First-principles data

compound, system, functional, net spin on all the C atoms [electrons], net spin on all the O atoms [electrons], net spin on all the Si atoms [electrons]
4H-SiC, "defect pair of O substituting for C and O substituting for C, 4H host, -1 charge state, spin-1/2 center on two hexagonal C sites, symmetry close to C1", HSE06, 0.28, 0.03, 0.69